Computed values

Crystal, Symmetry, System, Functional, Remark, Result
amorphous In-Ga-Zn oxide (In:Ga:Zn = 1:2:1), -, "O atom (bonded to 1 In, 1 Ga and 1 Zn; 3.54 Å from the defect) at an O vacancy holding one H (charge -1; as H on metal; the missing O was bonded to 2 In and 1 Ga; nearest metals Ga at 1.6 Å, In at 1.9 Å, In at 2.3 Å, In at 3.2 Å and Zn at 3.3 Å)", r²SCAN, "not checked against measurements; a learned potential made the glass; metals trap two of the electrons, and in HSE06 such forms are almost never as stable as charge +1; without the cell's charged background, about 0.2 eV higher per unit of positive charge; with the core hole its sign may differ", initial-state chemical shift of the O 1s binding energy from its mean in the defect-free film -0.39 eV; initial-state O 1s core-level binding energy shift relative to the same atom in the defect-free structure -0.01 eV
bond-breaking step that turns adsorbed NHCHCHN into adsorbed NCHCHN plus hydrogen adatom on Al/Ni-terminated NiAl(110), -, -, rev-vdW-DF2, this method missed its lab check, activation energy from the adsorbed reactant 1.08 eV
HfO2 in the monoclinic P21/c phase with cation-site fractions of 6.25% Y and 6.25% Sc and a compensating O-site vacancy fraction of 3.12%, -, "zero stress, one Hf28Y2Sc2O62 special quasirandom structure (SQS)", r2SCAN+rVV10, -, direction-averaged clamped-strain static permittivity 16.9; lowest principal clamped static permittivity ε^S 14.6; intermediate principal component of the static permittivity tensor (clamped) 17.3; highest principal component of the static clamped-strain permittivity 18.8
cobalt, "Fm-3m, No. 225", "free-standing (110) slab, 0.73 nm thick,, number of atomic layers N = 6", r2SCAN on rescaled PBEsol geometries, -, N(EF) 0.918 states/(eV atom)
reaction SiF* → F* + Si* on Si-terminated NbSi2(10-12), -, -, harmonic transition-state theory on RPBE//rev-vdW-DF2, the surface itself rearranges, "log10 kf(200 °C) in s⁻¹ -2.2; log10 kf(300 °C) in s⁻¹ 0.4; log10 kf(400 °C) in s⁻¹ 2.2; log10(k_rev/s⁻¹) at 300 °C, per site at unit coverages 4.1"
InGaZnO4 with an amorphous structure, -, "O atom (bonded to 3 In and 1 Zn at 1.98 to 2.19 Å), defect-free, melt-quenched sample 7", r²SCAN, such values missed their lab check; a learned potential made the glass, oxygen-17 quadrupolar coupling C_Q -2.98 MHz; ηQ 0.72
surface reaction HCOO_ads → CO2_ads + H_ads on Rh(111) with 6.0 × 10¹⁴ cm⁻² of preadsorbed CO, -, 1.01 nm² surface supercell, harmonic transition-state theory on rev-vdW-DF2, "this method missed its lab check on clean surfaces' barriers; the barrier may be too high, as the path starts above the reactants' lowest state", "log10 kf(200 °C) in s⁻¹ 2.0; log10 kf(300 °C) in s⁻¹ 4.1; log10 kf(400 °C) in s⁻¹ 5.6; log10(k_rev/s⁻¹) at 300 °C, per site at unit coverages 1.7"
the transition state in the aqueous cleavage of the In-O bond of In(OH)F(H2O)-OIn(OH)2(H2O) (a cluster model of In2O3) by OH⁻, -, "3 further explicit waters, etchant at 1 mol/L, hydrolysis; at this point: In-O breaks", ωB97M-V/SMD//B3LYP-D4, -, In-O WBO (bond to leaving group) 0.08; IAO atomic charge at the In centre 1.60 e; IAO partial charge of the leaving oxygen atom -0.91 e
a shorted capacitor of polar (Pca21) Hf0.5Zr0.5O2 (001) between W(110) electrodes, -, "4 cation planes thick, ordered alloy, bcc W strained to fit the film, abrupt single-domain model, polarization counted from cubic fluorite", r2SCAN+rVV10, "not checked against measurements; rough, as the film has no bulk-like middle", mid-film out-of-plane polarization as a fraction of the bulk value 113 %
atomic Br on Mo(110), -, -, detailed balance with unit sticking on optB88-vdW//rev-vdW-DF2, the same calculation in rev-vdW-DF2 missed its lab check on binding energies, log10(kd/s⁻¹) for desorption at 200 °C -28.0; log10(kd/s⁻¹) for desorption at 300 °C -20.7; log10(kd/s⁻¹) for desorption at 400 °C -15.5
a-GaZnO (Ga:Zn = 1:2), -, "O atom (bonded to 3 Ga and 1 Zn; to 2 Ga and 2 Zn without the defect; 3.07 Å from the defect) at interstitial H (charge -1; as H on metal; nearest metals Zn at 1.6 Å, Zn at 1.6 Å, Zn at 2.6 Å, Zn at 2.8 Å and Zn at 3.5 Å)", LAK on r2SCAN geometries, "such values missed their lab check; a learned potential made the glass; usually not the lowest form at this charge; includes a lasting rearrangement of the glass; the sign means little, as η is near 1", oxygen-17 quadrupolar coupling C_Q 2.03 MHz
electron-induced dipolar dissociation of gaseous CH2FI into F⁻ and CH2I⁺, -, -, B2GP-PLYP-D3(BJ)//ωB97X-D3(BJ), not checked against measurements, "Eth (thermochemical, 0 K) 9.47 eV"
bare TiN(100), -, "surface Ti atom (bonded to 5 N, and to O of the adsorbate; 0.1 Å below the adsorbate-free surface's top heavy atom) beside intact adsorbed SiMe3(OEt), coverage 0.86 per nm²", r2SCAN ΔSCF on r2SCAN+rVV10 geometries, "its lab check passed, but had no case like this", ΔBE(Ti 2p3/2) vs. the substrate peak 0.19 eV; Ti 2p3/2 BE shift from the substrate line (initial-state part only) 0.31 eV; final-state relaxation term in BE(Ti 2p3/2) − BE(substrate Ti 2p3/2) -0.12 eV
non-crystalline HfO2 with 6.7 surface OH groups per square nanometer, -, "reaction O-H* + Hf(NMe2)4 → O-Hf(NMe2)3* + HNMe2 (Hf(NMe2)4 = tetrakis(dimethylamido)hafnium) at a full inhibitor layer of hexamethyldisilazane (bound by SiMe3(NHSiMe3) + H* → SiC3H9* + SiC3H11N; 2.5 per nm²), 10 Pa gas pressure, 1.19 nm² cell", transition-state theory on r2SCAN+rVV10, not checked against measurements; one patch of a glass that a learned potential made; the top may be a constrained point on the way into the layer; with estimated vibrations, kB T² d ln k/dT for the reaction from the adsorbed state at 250 °C 1.47 eV; log10 of the first-order pre-exponential factor for reaction of the adsorbed species in s⁻¹ at 250 °C 9.8; log10[k(250 °C)/s⁻¹] for the adsorbed precursor state reacting -4.3; lg of the reactive collision probability at the surface at 250 °C -16.7
gas-phase reaction AuMe3(CNMe) → AuMe3 + CNMe, -, CNMe: methyl isocyanide, a collision-limit estimate on CCSD(T)//PBE0-D3(BJ), not checked against measurements, "log10(k∞,max/s⁻¹) at 200 °C 2.8; log10(k∞,max/s⁻¹) at 300 °C 5.4; log10(k∞,max/s⁻¹) at 400 °C 7.2"
gaseous MnH2, -, name: manganese dihydride, ωB97M-V without VV10//ωB97X-D3(BJ), -, μ_tot 0.01 D